HSE06 on r²SCAN+rVV10 geometries run on polar orthorhombic (Pca21) ZrO2 with Ta on 12.5% of the cation sites and N on 6.25% of the anion sites, stress-free, one quasi-random Zr28Ta4O60N4 cell, uniform polarization reversal with oxygen crossing the cation planes, through Pbcm finished: calculated E_g (at the transition state) = 4.5 eV